Within HSE06 on r²SCAN geometries, an O atom (bonded to 2 In and 1 Zn; 3.77 Å from the defect) at interstitial H (charge -1; as H on metal; nearest metals In at 1.8 Å, In at 2.8 Å, Ga at 3.0 Å, Zn at 3.2 Å and In at 3.3 Å) in underdense amorphous InGaZnO4 of density 5.24 g/cm³ (remark: such values missed their lab check; a learned potential made the glass; usually not the lowest form at this charge; includes a lasting rearrangement of the glass) is found to have an oxygen-17 quadrupolar coupling C_Q of -4.63 MHz.